Calculated properties

At the r2SCAN+rVV10 level, H2O adsorbed on a full inhibitor layer of N,N-dimethylaniline (bound by PhNMe2 → C8H10N* + ½ H2; 2.0 per nm²) on bare W(110) (1.48 nm² cell) shows an adsorption-induced dipole moment per cell, positive if its positive end points away from the surface of -0.05 e Å, a ΔΦ_ads of 0.05 eV, an adsorption-energy ZPE correction of 0.04 eV and a ΔS_ads (harmonic, 250 °C, 1 bar) of -100 J/(mol K).
According to transition-state theory on optB88-vdW//r2SCAN+rVV10, bis(1-dimethylamino-2-propoxo)nickel adsorbed on a full inhibitor layer of (dimethylamino)trimethylsilane (bound by SiMe3(NMe2) + H* → SiC3H9* + C2H7N; 0.7 per nm²) on methylated amorphous SiO2 (a model of SiOCH), with 2.8 Si-CH3 and 1.4 OH per nm² (1.45 nm² cell) (remark: not checked against measurements; one patch of a glass that a learned potential made; the slab may have a lower form; with estimated vibrations) has an Arrhenius activation energy for molecular desorption (250 °C) of 1.08 eV, a log10 k_des (k_des in s⁻¹) for desorption of the intact molecule at 150 °C of 6.1, a log10 k_des (k_des in s⁻¹) for desorption of the intact molecule at 250 °C of 8.6 and a log10 k_des (k_des in s⁻¹) for desorption of the intact molecule at 350 °C of 10.2.